Simulation summary

Within r²SCAN, PdIn3 (I-4) is found to have a density ρ of 8.66 g/cm3, an energy of cohesion of 3.14 eV/atom and a N(E_F) of 0.40 per eV per atom.
Within HSE06, Ca3Cu12BeO16 (Fmm2) is found to have a density ρ of 5.63 g/cm3.
Within r²SCAN, AlGe (P-1) is found to have a density ρ of 3.91 g/cm3, an energy relative to the most stable decomposition products of 51 meV atom⁻¹, an energy of cohesion of 3.68 eV/atom and a N(E_F) of 0.02 per eV per atom.
BiSb2O6 (C2/c) was studied in r²SCAN, where its density ρ equals 7.76 g/cm3, its energy relative to the most stable decomposition products equals 6 meV atom⁻¹ and its energy of cohesion equals 4.22 eV/atom.